Simulation summary

With DD-PBE0 on HSE06 geometries, we obtain for a Ge–Ge defect pair (Ge(La)–Ge(La)) in hexagonal La2O3 (P-3m1, no. 164) (charge +1, spin 1/2, about C1 symmetry, nucleus: La with 7 O at 2.34 to 2.76 Å, 3.44 Å from the atom with the most spin, mean of 2 alike) (remark: this charge is never the stable one; the isotropic part lacks core polarization) a ¹³⁹La isotropic hyperfine coupling constant of 17.3 MHz and a b(¹³⁹La) (A∥ = a_iso + 2b) of 1.99 MHz.